Task: estimate the DFT-PBE result for a neutral Ni vacancy defect (site 1 of 3) in Ni3PtSi4 in #26 (32-atom simulation cell, with respect to the elemental phases).
Answer: formation energy 2.0 eV

Task: estimate the rev-vdW-DF2 result for neutral Li at an interstitial site in 3R graphite (carbon) ((0001) biaxial strain ε = -0.75%, 32-atom cell, relative to the pure elements).
Answer: formation energy 0.1 eV

Task: estimate the MACE-MPA-0 (machine-learned potential) result for neutral Li at an interstitial site in B1 magnesium oxide (54-atom supercell, O-rich conditions).
Answer: formation energy 2.8 eV

Task: estimate the DFT-PBEsol result for a neutral Ti vacancy defect in N3NbTaTi in #143 (36-atom simulation cell, with respect to the elemental phases).
Answer: formation energy 6.5 eV

Task: estimate the PET-OMAD-S (machine-learned potential) result for a neutral Al vacancy defect in 211 MAX phase AlCNb2 (32-atom simulation cell, with respect to the elemental phases).
Answer: formation energy 2.7 eV

Task: estimate the PET-OMat-S (machine-learned potential) result for a neutral Ti-on-Hf antisite in HfTiS2Se2 in P2/m (24-atom cell, from the pure elements) (remark: doubtful: it includes the strain energy of another functional's geometry).
Answer: formation energy 0.7 eV

Q: What does SevenNet-0+D3(BJ) (machine-learned potential) give for a neutral La vacancy defect (site 5 of 5) in La5O9Y in #156 (45-atom simulation cell, with respect to the elemental phases)?
A: The formation energy is 11.4 eV.

Q: What does r2SCAN+rVV10 give for a neutral Nb vacancy defect (site 2 of 2) in HfN4Nb2Ta in #156 (32-atom simulation cell, with respect to the elemental phases) (remark: doubtful: it includes the strain energy of another functional's geometry)?
A: The formation energy is 3.1 eV.

Task: estimate the DFT (r2SCAN) result for neutral H at an interstitial site in Ir3O8Sn in #10 (24-atom simulation cell, with respect to the elemental phases) (remark: doubtful: it includes the strain energy of another functional's geometry).
Answer: formation energy 0.0 eV

Q: What does DFT (r2SCAN) give for a neutral Al vacancy defect in AlN2Ni6Tl in #123 (40-atom simulation cell, with respect to the elemental phases) (remark: doubtful: it includes the strain energy of another functional's geometry)?
A: The formation energy is 2.0 eV.

Task: estimate the r2SCAN+D3(BJ)-ATM result for neutral O at an interstitial site in GeSi5W3 in #42 (27-atom simulation cell, with respect to the elemental phases) (remark: doubtful: it includes the strain energy of another functional's geometry).
Answer: formation energy 1.6 eV

Q: What does DFT-PBEsol give for neutral C at an interstitial site in Al7Mo in #200 (32-atom simulation cell, with respect to the elemental phases)?
A: The formation energy is 1.3 eV.

Task: estimate the DFT (LDA) result for a neutral Ru-on-Cu antisite defect (next to 2 Cu and 6 Ru) in Al2Cu3Ru3 in #166 (32-atom simulation cell, with respect to the elemental phases).
Answer: formation energy 0.6 eV

Task: estimate the DFT (LDA) result for a neutral S vacancy (next to 3 Hf) in a sheet of Hf2ZrS6 (27-atom cell, from the pure elements) (remark: doubtful: it includes the strain energy of another functional's geometry).
Answer: formation energy 3.3 eV

Task: estimate the MACE-MPA-0 (machine-learned potential) result for a neutral Si vacancy defect (site 7 of 8) in HfSi8TiZr2 in #8 (36-atom simulation cell, with respect to the elemental phases).
Answer: formation energy 1.9 eV

Q: What does r2SCAN+SOC give for a neutral Hf self-interstitial in HfSi8Ti2Zr in #8 (24-atom simulation cell, with respect to the elemental phases) (remark: doubtful: it includes the strain energy of another functional's geometry)?
A: The formation energy is 4.2 eV.